{"compound": "Cs2FeF5", "space_group": "P4/mmm", "method": "MACE-MPA-0+D3(BJ) (machine-learned potential)", "K0 [GPa]": 22}
{"compound": "triclinic Ag2CaSiSeS3", "space_group": "P1, no. 1", "method": "HSE06", "highest zone-center phonon frequency of the computed cell [cm^-1]": 519.5, "formation energy referenced to the I222 phases of CaAg2SiSe4 and CaAg2SiS4 [meV atom⁻¹]": 0.443}
{"compound": "Pb2Fe2OS2F2", "space_group": "I4/mmm", "system": "at 4 GPa", "method": "PBEsol", "remark": "doubtful: two programs disagree under PBEsol", "net spin moment [μB/atom]": 0.7}
{"compound": "hexagonal MnScGe", "space_group": "P-62m, no. 189", "method": "vdW-DF-cx", "remark": "doubtful: it includes the strain energy of another functional's geometry", "enthalpy of formation [eV per atom]": -0.5}
{"compound": "trigonal GaBP2", "space_group": "P3m1, no. 156", "method": "HSE06", "theoretical lowest direct band-gap energy E_dir [eV]": 1.839}
{"compound": "monoclinic La3SbBiAs", "space_group": "C2/c, no. 15", "system": "under 1.5 GPa", "method": "optB88-vdW", "theoretical bandgap [eV]": 0.0}
{"compound": "MgNb2Ni3", "space_group": "P4/mmm", "method": "HISS", "DOS near EF (about ±0.2 eV) [states/eV per atom]": 0.445}
{"compound": "tetragonal HgSe", "space_group": "P42/mnm, no. 136", "method": "PET-OMat-S (machine-learned potential)", "enthalpy of formation [eV per atom]": -0.2, "measured": "HgSe (F-43m): formation enthalpy -10.4 kcal/mol (298 K)"}
{"compound": "cubic BiNi4In4Sb3", "space_group": "P-43m, no. 215", "method": "LDA", "lowest Γ-point phonon frequency excluding acoustic modes (imaginary reported as negative) [cm^-1]": 60.73}
{"compound": "tetragonal RhPrSi", "space_group": "P4/nmm, no. 129", "method": "PBEsol+DMFT", "largest lasting magnetic moment of any d shell in the paramagnetic regime [μ_B]": 0.055, "instantaneous d-shell moment (maximum over sites) [μ_B]": 1.204, "ratio of the quasiparticle effective mass to the band mass": 1.024}
{"compound": "3R-MoS2", "system": "shear strain of +1.2% between the [1-100] and [0001] directions", "method": "HSE06+D3", "theoretical lowest direct band-gap energy E_dir [eV]": 2.287, "E(ε) − E(0) [meV atom⁻¹]": 0.118, "shearing stress [GPa]": 0.167}
{"compound": "cubic FeLaF6", "space_group": "Fm-3m, no. 225", "system": "+0.8% (110) biaxial strain", "method": "CAM-B3LYP", "largest on-site spin moment [μ_B]": 4.291, "E(ε) − E(0) [meV atom⁻¹]": 0.947, "average in-plane normal stress (+ tensile, − compressive) [GPa]": 0.963}
{"compound": "cubic Ru3W", "space_group": "Pm-3m, no. 221", "method": "r2SCAN", "room-temperature resistivity [μΩ·cm]": 11}
{"compound": "tetragonal Pt3Ru", "space_group": "I4/mmm, no. 139", "method": "r2SCAN+D3(BJ)-ATM", "DOS near EF (about ±0.2 eV) [states/eV per atom]": 1.242, "mean Fermi velocity ⟨vF⟩ [10⁵ m/s]": 3.803}
{"compound": "tetragonal ScYAs2O8", "space_group": "I-4m2, no. 119", "method": "r2SCAN", "average volume per atom [Å³/atom]": 12}
{"compound": "NiCo2Sn2", "space_group": "P-6m2", "method": "PET-OMat-S (machine-learned potential)", "remark": "not the ground state", "K0 [GPa]": 123}